Task: estimate the r2SCAN meta-GGA result for Sr3Zn3CdIn2Ga6 [C2] (remark: doubtful).
Answer: energy relative to the composition-weighted average of SrZnInGa2 and SrZnCdGa2 in their Imm2 forms 0.124 meV per atom